Computed values

revPBE gives HfSeS in Cm, No. 8 (remark: doubtful: it includes the strain energy of another functional's geometry) a ΔE_mix vs. P-3m1 HfSe2 and P-3m1 HfS2 of -1.017 meV/atom.